DFT results

compound & space group & system & functional & remark & result \\
\hline
Li4Ti4Pt4AlGa3 & I4mm & - & DFT (PBEsol) & - & electronic density of states near the Fermi level (within about 0.4 eV) 0.467 states/eV per atom \\
Mn4GeS8 & - & (001)-oriented slab, about 14 Å thick (on the ordered crystal's own axes), with O for the outermost S & DFT (PBEsol) & - & total magnetic moment per atom 0.8 μB/atom \\
Ca4Cu & Cc & - & optB88-vdW & - & electronic density of states near the Fermi level (within about 0.4 eV) 0.948 states/eV per atom \\
Ca2Al2Se5 & P-3m1 & - & DD-r2SCANH & - & calculated largest Eg near the Fermi energy 2.313 eV; calculated gap between the highest occupied and lowest unoccupied levels 2.313 eV \\
LaRh2Si2N & I4/mmm & (100) face, 6.0 Å film & r2SCAN+SOC & doubtful: it includes the strain energy of another functional's geometry & γ_surf 1.9 J m-2 \\
In4Ga2AsSb5 & P3m1 & Pb at the In position (Pb_{In}) (site 2 of 4), 1 in 12 & r2SCAN+rVV10 & doubtful & ΔE_sub 1.0 eV \\
Sr4Pd4Au4As4Bi3Sb & I4mm & - & SevenNet-0 (machine-learned potential) & - & maximum zone-centre phonon frequency ω_max of the modelled cell 183.7 cm^-1; mixing enthalpy with respect to P4/nmm SrPdAuAsSb and P4/nmm SrPdAuAsBi -8.214 meV atom⁻¹ \\
La3Se2S & P-3m1 & - & SCAN & - & electronic density of states near the Fermi level (within about 0.4 eV) 0.575 states/eV per atom \\
Zr6InBi & Pm-3 & - & DFT (PBEsol) & - & electronic density of states near the Fermi level (within about 0.4 eV) 1.244 states/eV per atom \\
YAg5Al7 & C2 & Ga at the Al position (Ga_{Al}) (next to 6 Ag, 7 Al and 1 Y), 1 in 14 & HSE06 hybrid DFT & - & ΔE_sub 0.0 eV \\
Mg2Sn5 & P4/mbm & (100) face, 15.6 Å film & DFT (PBEsol) & - & γ_surf 0.5 J m-2 \\
In4BSb5 & Cm & neutral O interstitial, 30-atom cell & DFT (PBEsol) & - & electronic density of states near the Fermi level (within about 0.4 eV) 0.045 states/eV per atom \\
AuGa & Pnma & (100) face, 12.1 Å film & r2SCAN meta-GGA & - & γ_surf 0.9 J m-2 \\
In5Ga3P3As5 & Pmm2 & neutral As vacancy (site 4 of 4), 32-atom cell, from the pure elements & r2SCAN+rVV10 & - & formation enthalpy 2.9 eV \\
CuB2C8N8 (copper(II) tetracyanoborate) & C2/m & atomically thin sheet, 2 layers & PBEsol+D3 & - & total magnetic moment per atom 0.1 μB/atom \\
Co4Cu & - & (110)-oriented slab, about 12 Å thick ({210} on the underlying cubic axes) & HSE06 hybrid DFT & - & work function φ 4.1 eV \\
Sc3Pd2Ni & P4/mmm & neutral Ni vacancy (V_{Ni}), 24-atom cell, from the pure elements & r2SCAN+rVV10 & - & formation enthalpy 1.5 eV \\
Ba3MoO6 & C2/m & (010) face, 9.1 Å film & HSE06 hybrid DFT & - & average nearest-neighbor distance 2.108 Å; extent of the slab's atomic coordinates along the surface normal 8.568 Å; min. internuclear distance 1.776 Å \\
Heusler NbCo2Al & Fm-3m & Mg at the Co position (Mg_{Co}), 6.25% Mg & DFT (PBEsol) & - & electronic density of states near the Fermi level (within about 0.4 eV) 0.550 states/eV per atom; degree of spin polarisation around EF -1.72 %; net μ_spin per cell 14.73 μB; largest on-site spin moment 1.081 μB \\
HfZrPd4In2 & P-6m2 & (11-20) face, 6.7 Å film & r2SCAN meta-GGA & - & electronic density of states near the Fermi level (within about 0.2 eV) 0.760 states/eV per atom \\
GeO2 (germanium dioxide) & Pnma & Ga at the Ge position (Ga_{Ge}), 1 in 8 & HSE06 hybrid DFT & doubtful: it includes the strain energy of another functional's geometry & ΔE_sub 2.5 eV \\
CaMg5Pt6 & Cmmm & (010) face, 12.7 Å film & r2SCAN meta-GGA & - & average nearest-neighbor distance 2.713 Å; extent of the slab's atomic coordinates along the surface normal 11.18 Å; min. internuclear distance 2.650 Å \\
Ca2AgZn3Sn4 & C222 & - & r2SCAN+SOC & - & electronic density of states near the Fermi level (within about 0.4 eV) 0.232 states/eV per atom \\
Sn3Ge5Si4 & Cm & neutral Sn-on-Si antisite (next to 1 Ge and 3 Sn), 36-atom cell, from the pure elements & MACE-MPA-0 (machine-learned potential) & - & formation enthalpy 0.2 eV \\